Computed values

Within r2SCAN meta-GGA, rhombohedral CdHgS2 in R3m, No. 160 is found to have a lowest optical phonon at the zone centre (negative if imaginary) of 28.50 cm⁻¹.
Within LAK, rhombohedral Ga4Co3Pt in R3, No. 146 (at the lattice parameters of PtPd3Ga4) is found to have a magnetic moment of 0.50 μB/atom.
monoclinic Zn4CuPd in C2/m, No. 12 was studied in HSE06 hybrid DFT, where its formation energy equals -0.30 eV/atom.
cubic AlTi7N2 in Fm-3m, No. 225 was studied in r2SCAN meta-GGA, where its density of states within about 0.2 eV of the Fermi level equals 0.997 states/eV per atom, its shear modulus (Hill average) equals 76.79 GPa, its Young's modulus (Hill average) equals 200.5 GPa, its elastic constant C11 equals 265.6 GPa, its elastic constant C12 equals 124.8 GPa and its elastic constant C44 equals 81.37 GPa.
Within SevenNet-0 (machine-learned potential), D019 MoCo3 in P63/mmc (-3% uniaxial strain along [1-100]) is found to have an energy relative to the unstrained cell of 7.158 meV/atom and a uniaxial stress, positive in tension of -6.507 GPa.
Within r2SCAN meta-GGA, tetragonal In3Ni2Mn in P4/mmm, No. 123 is found to have an elastic Debye temperature of 284.3 K.
Within PET-OMat-S (machine-learned potential), orthorhombic Sn4S3Te in Cmmm, No. 65 (at 2 GPa) is found to have a volume of 25.9 Å³/atom.
monoclinic LuLiNaSbS4 in P2/m, No. 10 was studied in PET-OMAD-S (machine-learned potential), where its bulk modulus equals 58 GPa.
Within r2SCAN meta-GGA, hexagonal V2CTe in P63/mmc, No. 194 is found to have a density of 7.241 g/cm³, a mean distance to the nearest neighbour of 2.273 Å, a lattice constant a of 3.267 Å, a lattice constant c of 11.99 Å and a mean distance from the Te site to its 6 nearest neighbours of 2.818 Å.
rhombohedral BiMoF6 in R-3, No. 148 was studied in mBJ, where its largest spin moment on one atom equals 2.672 μB.
Within MACE-MPA-0 (machine-learned potential), In6BAs7 in R3m is found to have a formation energy of -0.06 eV/atom.
Within HSE06 hybrid DFT, tetragonal Sn2Y3Mg in P4/mmm, No. 123 (at the lattice parameters of MgY3Ga2) is found to have a calculated band gap of 0.00 eV.